Compound	Case	Theory	Remark	Computed band gap [eV]
KNbO$_{3}$ (perovskite)	(001) film at +3% biaxial strain, space group Amm2	G0W0@PBEsol on r2SCAN+rVV10 geometries	not checked against measurements	4.10